DFT results

Sr6Te3S2Se (space group C2) / r2SCAN / static dielectric constant 12.4
AlCuTe2 (space group I-42d) / r2SCAN / static dielectric constant 10.1
ScVO4 (space group Cmcm) / r2SCAN / static dielectric constant 13.4
ordered YIn0.5Al0.5N2 (space group P3m1) / PBEsol (remark: doubtful) / static dielectric constant 13.5
BiCdS2Br (space group C2/m) / r2SCAN / static dielectric constant 31.6
ordered Mg0.6Zn0.4Se (space group I-4m2), +3% uniaxial strain along [110] / r2SCAN+D3(BJ) / static dielectric constant 7.7
Cd3Al3Sb2AsSe3 (space group Cm) / r2SCAN (remark: doubtful) / static dielectric constant 10.8
CoVSi (space group F-43m) / PBEsol (remark: doubtful) / static dielectric constant 42.5
KSePS (space group Cc) / r2SCAN / static dielectric constant 7.3
ordered Mg0.5Cd0.25Zn0.25O (space group P4mm) / PBEsol / static dielectric constant 24.2
ZnCu2SiS4 (space group Pmn2_1), +2.25% uniaxial strain along [001], other dimensions held / r2SCAN / static dielectric constant 9.0
AlGaO2 (space group Cc) / r2SCAN / static dielectric constant 6.9
Sc2RbCl7 (space group Cmmm) / r2SCAN / static dielectric constant 13.2
Cd2Zn2S3Se (space group R3m) / r2SCAN / static dielectric constant 9.3
ordered NaCd0.5Zn1.5Al0.5Ga0.5S4 (space group P1), on the lattice of Ag2CdZn3AlGaS8 / PBEsol / static dielectric constant 7.8
BeO (space group P42/mnm), +1.5% biaxial strain in the (110) plane / r2SCAN+D3(BJ) / static dielectric constant 6.9 [experimental value: unstrained BeO (P63mc): static permittivity = 6.6 (microwave)]
Rb2Ca2SbBi (space group P4mm), on the lattice of K2Ca2SbBi / r2SCAN / static dielectric constant 9.9
K3Rb3OTe2 (space group Fmm2) / r2SCAN+D3(BJ)-ATM / static dielectric constant 8.6
Li2CdSiSe2STe (space group Cm) / r2SCAN / static dielectric constant 8.4
Be2RbF5 (space group C2), +3% shear strain between [010] and [100] / PBEsol / static dielectric constant 5.2
CdMg2Te3 (space group Cc) / r2SCAN / static dielectric constant 8.2
ordered PbS0.75Se0.25 (space group R3m) / PBEsol / static dielectric constant 19.9
GaK2H5 (space group P4/mmm) / PBEsol / static dielectric constant 15.2
rhombohedral Al4C3, +3.6% shear strain between [0001] and [11-20] / r2SCAN / static dielectric constant 16.1